First-principles data

According to HISS, an O vacancy with added N near the interface of amorphous Al2O3 on bixbyite In2O3(001) (0.0 Å into the bixbyite In2O3 from interface 1) (remark: one site in one model; includes a wider rearrangement of the stack; the same calculation in HSE06 missed its lab check) has a +3/+2 ionization level above the VBM of bixbyite In2O3 of 1.87 eV, a +3/0 ionization level above the VBM of bixbyite In2O3 of 1.97 eV and a +2/0 ionization level above the VBM of bixbyite In2O3 of 2.03 eV.